compound  symmetry  theory  net magnetization [μB/atom]
Fe-Ga compound Fe8Ga  P-3m1  r2SCAN  2.3